Computed values

With LDA, we obtain for orthorhombic MnCoPtNi (Pmmm, orthorhombic) (+3% biaxial strain in the (001) plane) a magnetic moment per atom of 1.08 μ_B/atom.